Computed values

HCOOH(ads) → HCOO(ads) + H(ads) on Ru(0001) at a PhEt precoverage of 1.3 nm⁻² (1.59 nm² cell, PhEt: ethylbenzene) was studied in rev-vdW-DF2 (remark: this method missed its lab check on clean surfaces' barriers; the clean surface's cell may differ in width), where its TS energy shift, covered minus clean surface, gas-referenced equals 0.00 eV.